## monoclinic CoLaN<sub>3</sub> (#12), (010) facet, 8.0 Å film
PET-MAD-S 1.6+D3(BJ) (machine-learned potential) results
surface energy σ: 1.0 J/m²

## MoAg<sub>2</sub>Br<sub>6</sub>, neutral Mo antisite on the Ag site (MoAg) in a sheet, 36-atom cell
GGA-PBEsol results
workfunction: 5.6 eV

## tetragonal Sn<sub>2</sub>CaS<sub>3</sub> (#139)
optB88-vdW results
cell volume per atom: 25 Å^3/atom

## rhombohedral PtK<sub>4</sub>P<sub>2</sub> (#166), neutral Pt antisite on the P site (PtP), 28-atom cell
GGA-PBEsol results
mean density of states in a window of roughly ±0.4 eV centred on E<sub>F</sub>: 0.703 states/eV per atom

## Ag7Al (P-1)
r²SCAN results
mean density of states in a window of roughly ±0.4 eV centred on E<sub>F</sub>: 0.263 states/eV per atom

## trigonal Ga<sub>2</sub>In<sub>2</sub>N<sub>3</sub>As (#156), (11-20) facet, 3.5 Å film
r²SCAN results
electron affinity χ: 3.6 eV

## Ti6Ru5Ir (Immm), (001) surface, 12.9 Å film
HISS results
mean density of states in a window of roughly ±0.2 eV centred on E<sub>F</sub>: 0.412 states/eV per atom

## Ag3Te (I4/mmm)
GGA-PBEsol results
mean density of states in a window of roughly ±0.2 eV centred on E<sub>F</sub>: 0.251 states/eV per atom

## rhombohedral TiMgN<sub>2</sub> (#166), (10-10) facet, 3.5 Å film
LDA results
calculated band-gap energy: 0.8 eV

## hexagonal Ni<sub>6</sub>ScGe<sub>4</sub> (#187), Si replacing Ge (SiGe) (9-fold site), 1 in 12
HSE06 results
mean density of states in a window of roughly ±0.4 eV centred on E<sub>F</sub>: 0.364 states/eV per atom

## rhombohedral ZnAgAu<sub>2</sub> (#166), (11-20) facet, 13.1 Å film
SG4 results
remark: doubtful: it includes the strain energy of another functional's geometry
surface energy σ: 1.2 J/m²

## tetragonal Sn<sub>2</sub>Ru (#140), (100) facet, 9.5 Å film
r²SCAN results
surface energy σ: 1.2 J/m²

## tetragonal Ni<sub>3</sub>Fe<sub>2</sub>Mn (#129), (100) facet, 7.0 Å film
GGA-PBEsol results
workfunction: 4.6 eV

## HfTiCu (P4/mmm)
PET-MAD-S 1.6 (machine-learned potential) results
bulk modulus B<sub>0</sub>: 114 GPa

## TaGaOBr3Cl (P1)
rev-vdW-DF2 results
remark: doubtful
electron effective mass m*: 0.85 m_0

## tetragonal GaRhLa (#129)
PBEsol+DMFT results
calculated band-gap energy: 0.0 eV